Calculations on LuScIn2N4 (P2/m) with PET-OMAD-S (machine-learned potential) yield a minimum optical phonon frequency ω_min at the Γ point (imaginary modes negative) of 117.1 1/cm, a lattice thermal conductivity at 300 K, averaged over x, y and z of 7.008 W/(m K) and an orientation-averaged phonon thermal conductivity at 300 K for isotopically pure material of 7.012 W/(m K).

With PBE0, we obtain for GaSbSSe3 (P1) a minimum optical phonon frequency ω_min at the Γ point (imaginary modes negative) of 46.11 1/cm.

Calculations on ordered AlAs0.75Sb0.25 (Pmm2) (at 1.5 GPa) with GGA-PBEsol yield a minimum optical phonon frequency ω_min at the Γ point (imaginary modes negative) of 62.12 1/cm, a lattice thermal conductivity at 300 K, averaged over x, y and z of 35.11 W/(m K) and an orientation-averaged phonon thermal conductivity at 300 K for isotopically pure material of 35.47 W/(m K).

With r²SCAN, we obtain for ordered CdS0.8Se0.2 (R3m) (at 6 GPa) a minimum optical phonon frequency ω_min at the Γ point (imaginary modes negative) of 17.41 1/cm.